Calculated properties

Crystal, System, Theory, Remark, "Activation enthalpy at 298 K (from separated reactants, singlet path) [kJ/mol]"
gas-phase proton-transfer reaction NbCl5 + CH3CH2OH → Nb(CH3CH2O)Cl4 + HCl, -, CCSD(T)//ωB97X-D3(BJ), "the same calculation in ωB97M-V missed its lab check on activation energies; its basis overbinds saddles with such heavy atoms, so the barrier is probably too low", -11.6
the gas-phase ligand exchange MoO2F2 + BCl3 → MoO2ClF + BCl2F, -, PW6B95-D3(BJ)//ωB97X-D3(BJ), not checked against measurements, 12.8
gas-phase ligand exchange between RuOF4 and TiCl4 to form RuOClF3 and TiCl3F, -, ωB97M-V//ωB97X-D3(BJ), not checked against measurements, 10.3
the gas-phase protolysis Al(CH3)2(OH) + H2O → Al(CH3)(OH)2 + CH4, -, CCSD(T)//ωB97X-D3(BJ), the same calculation in ωB97M-V missed its lab check on activation energies, -5.3
gas-phase reaction SiH3N(CH3)2 + H2O2 → SiH2(N(CH3)2)(OOH) + H2, -, r²SCAN-D4//ωB97X-D3(BJ), the same calculation in ωB97M-V missed its lab check on activation energies, 105.2
gas-phase silylation Sc(Me-amd)3 + SiH4 → Sc(Me-amd)2(SiH3) + HMe-amd, "HMe-amd: N,N'-dimethylacetamidine, Me-amd: N,N'-dimethylacetamidinate", PBE0-D3(BJ)//ωB97X-D3(BJ), not checked against measurements; the saddle lies below the separated products, 79.2
gas-phase metathesis (C5H5)2WH2 + SiCl4 → (C5H5)2WHCl + SiHCl3, -, PBE0-D3(BJ)//ωB97X-D3(BJ), not checked against measurements, 138.4
gas-phase proton-transfer reaction MoO(CH3O)Cl3 + CH3OH → MoO(CH3O)2Cl2 + HCl, -, CCSD(T)//ωB97X-D3(BJ), "the same calculation in ωB97M-V missed its lab check on activation energies; its basis overbinds saddles with such heavy atoms, so the barrier is probably too low", -3.5